compound	symmetry	experiment	method	remark	result
lithium silver gallium telluride LiAgGa2Te4	I-4, #82	-	DFT (PBEsol)	-	D_calc 5.376 g/cm^3; mean nearest-neighbour (NN) spacing 2.654 Å; unit-cell edge length a 6.283 Å; c lattice constant 11.97 Å; avg. distance from Ag to its 4 NNs 2.740 Å; avg. distance from Li to its 4 NNs 2.714 Å
LaTi2BiO6	Pmm2	-	DFT (PBEsol)	-	D_calc 6.524 g/cm^3; mean nearest-neighbour (NN) spacing 1.981 Å; unit-cell edge length a 3.512 Å; lattice constant b 7.585 Å; c lattice constant 5.155 Å; avg. distance from Ti to its 5 NNs 1.935 Å
Nb3Ti2HfCN5	Cm, #8	-	DFT (PBEsol)	-	D_calc 8.446 g/cm^3; mean nearest-neighbour (NN) spacing 2.131 Å; unit-cell edge length a 13.45 Å; lattice constant b 3.085 Å; c lattice constant 6.182 Å; angle between the a and c axes of the conventional cell 103.2 degrees
tantalum vanadium molybdenum oxide TaV2MoO6	R3, #146	-	r2SCAN meta-GGA	doubtful: the run may have ended in a false, metastable or unconverged electronic or spin state	D_calc 7.456 g/cm^3; mean nearest-neighbour (NN) spacing 2.009 Å; unit-cell edge length a 4.879 Å; c lattice constant 15.38 Å; avg. distance from V to its 6 NNs 2.065 Å; avg. distance from Ta to its 6 NNs 2.021 Å
AgGaTe2	I-42d	density 6.08 g/cm³ (chalcopyrite, 298 K), a = 6.29 Å (chalcopyrite, X-ray diffraction)	DFT-LDA	-	D_calc 6.206 g/cm^3; mean nearest-neighbour (NN) spacing 2.638 Å; unit-cell edge length a 6.200 Å; c lattice constant 12.05 Å; avg. distance from Ga to its 4 NNs 2.616 Å
Ga4N3As	Pmm2, #25	-	DFT (PBE)	-	D_calc 5.809 g/cm^3; mean nearest-neighbour (NN) spacing 2.051 Å; unit-cell edge length a 3.378 Å; lattice constant b 6.954 Å; c lattice constant 4.818 Å; avg. distance from N to its 4 NNs 2.019 Å
Na3Li2ReO6	C2	-	DFT (PBEsol)	-	D_calc 4.695 g/cm^3; mean nearest-neighbour (NN) spacing 2.016 Å; unit-cell edge length a 5.393 Å; lattice constant b 9.461 Å; c lattice constant 5.532 Å; angle between the a and c axes of the conventional cell 113.8 degrees
In3Al3AsPSb4	Cm	-	DFT (PBE)	-	D_calc 4.658 g/cm^3; mean nearest-neighbour (NN) spacing 2.635 Å; unit-cell edge length a 19.16 Å; lattice constant b 4.405 Å; c lattice constant 8.859 Å; angle between the a and c axes of the conventional cell 103.9 degrees
lanthanum yttrium aluminum oxide La2YAlO6	P21, #4	-	r2SCAN meta-GGA	-	D_calc 5.439 g/cm^3; mean nearest-neighbour (NN) spacing 2.018 Å; unit-cell edge length a 7.237 Å; lattice constant b 5.498 Å; c lattice constant 7.745 Å; angle between the a and c axes of the conventional cell 104.0 degrees
Si5GeN8	Pm, #6	-	DFT (PBEsol)	-	D_calc 3.577 g/cm^3; mean nearest-neighbour (NN) spacing 1.742 Å; unit-cell edge length a 7.680 Å; lattice constant b 2.939 Å; c lattice constant 7.703 Å; angle between the a and c axes of the conventional cell 119.8 degrees
SnLi2GeN2O2	Pc, #7	-	DFT (PBEsol)	-	D_calc 4.600 g/cm^3; mean nearest-neighbour (NN) spacing 1.866 Å; unit-cell edge length a 5.175 Å; lattice constant b 6.624 Å; c lattice constant 5.587 Å; angle between the a and c axes of the conventional cell 90.08 degrees
HgNa2SI	P4/mmm, #123	-	DFT (PBE)	-	D_calc 4.295 g/cm^3; mean nearest-neighbour (NN) spacing 2.895 Å; unit-cell edge length a 5.488 Å; c lattice constant 5.206 Å; avg. distance from Na to its 2 NNs 2.744 Å; avg. distance from Hg to its 2 NNs 2.603 Å
L10 PdAg	-	-	DFT (PBEsol)	-	D_calc 11.48 g/cm^3; mean nearest-neighbour (NN) spacing 2.780 Å; avg. distance from Ag to its 12 NNs 2.799 Å; avg. distance from Pd to its 12 NNs 2.799 Å
Zr2Nb3SiCN3	Cm	-	DFT (PBEsol)	-	D_calc 7.035 g/cm^3; mean nearest-neighbour (NN) spacing 2.171 Å; unit-cell edge length a 10.67 Å; lattice constant b 3.149 Å; c lattice constant 8.717 Å; angle between the a and c axes of the conventional cell 118.9 degrees
hafnium titanium sulfide HfTiS4	P21212, #18	-	DFT (PBE)	-	D_calc 4.705 g/cm^3; mean nearest-neighbour (NN) spacing 2.394 Å; unit-cell edge length a 5.630 Å; lattice constant b 6.203 Å; c lattice constant 7.166 Å; avg. distance from Hf to its 6 NNs 2.538 Å
PbZr2SiO8	I-4m2, #119	-	DFT (PBEsol)	-	D_calc 6.074 g/cm^3; mean nearest-neighbour (NN) spacing 1.883 Å; unit-cell edge length a 6.774 Å; c lattice constant 6.502 Å; avg. distance from Si to its 4 NNs 1.659 Å; avg. distance from Pb to its 4 NNs 2.010 Å